Computed values

Within r²SCAN, an O atom (bonded to 1 In, 2 Ga and 1 Zn; 3.26 Å from the defect) at an O vacancy (charge 0; the missing O was bonded to 3 In; nearest metals In at 1.9 Å, In at 2.0 Å, In at 2.1 Å, Zn at 2.9 Å and Ga at 3.4 Å) in amorphous InGaZnO4 cooled from the melt at 3 K/ps (remark: such values missed their lab check; a learned potential made the glass) is found to have a quadrupole coupling C_Q of ¹⁷O of 1.61 MHz and a field-gradient asymmetry η of 0.83.